Calculated properties

| formula | space group | case | method | result |
|---|---|---|---|---|
| Cs5TlSc2(BO3)4 | P-1 | - | r2SCAN | lattice contribution to the thermal conductivity along a at 300 K (Boltzmann transport, r2SCAN functional) 0.64 W/(m·K); lattice thermal conductivity along the b axis at 300 K (BTE, r2SCAN) 0.68 W/(m·K); c-axis phonon thermal conductivity κph at T = 300 K (Boltzmann transport equation, r²SCAN meta-GGA) 0.48 W/(m·K); mean free path above which phonons carry half of the heat at 300 K (Boltzmann transport, r²SCAN) 12.7 nm; isotope-pure κph at T = 300 K, averaged over directions (BTE, r2SCAN) 0.60 W/(m·K); 4-phonon to total scattering rate ratio for heat-carrying modes (phonon BTE, r2SCAN, 300 K) 17.0 % |
| OsTaLiSi | F-43m | - | HSE06 | calculated Eg^dir 2.33 eV; crystal density 12.33 g cm⁻³; signed distance to the hull of all other phases (positive above) -52 meV per atom |
| AlH2SICl2 | P21 | - | r2SCAN+rVV10 | formation energy -0.94 eV/atom |
| BeHgSe₂ | I-42d | temperature: 300 | HSE06 | phonon thermal conductivity in the direction of highest conductivity at 300 K from HSE06 Boltzmann transport calculations 2.17 W/(m·K); average lattice thermal conductivity without isotope scattering at 300 K from the Boltzmann transport equation using HSE06 2.11 W/(m·K); 4-phonon scattering normalised by total scattering for heat-transporting modes at 300 K (phonon Boltzmann equation, HSE06 hybrid DFT) 22.3 %; Λ at κ_cum/κL = 0.5 (HSE06 phonon BTE, 300 K) 106.8 nm; lattice contribution to the a-axis thermal conductivity at 300 K (HSE06 + BTE) 2.17 W/(m·K); phononic thermal conductivity κph parallel to the crystallographic b axis at 300 K from the BTE at the HSE06 level 2.17 W/(m·K) |
| Mn₂NaTe₃ | C2/m | - | r2SCAN | max. atomic moment 4.27 μ_B; magnetization 0.00 T; energy change from FM to the most stable non-FM ordering -169 meV per magnetic atom |
| TmTa5B12 | P2/m | - | r2SCAN | V/N 9.4 Å^3/atom |
| Pb₂Pt₃Sb | Cmcm | - | r2SCAN | formation energy -0.37 eV/atom |
| RbNbTe2 | P63/mmc | - | r2SCAN+rVV10 | crystal density 6.18 g cm⁻³; signed distance to the hull of all other phases (positive above) 72 meV per atom; E_coh 3.93 eV/atom |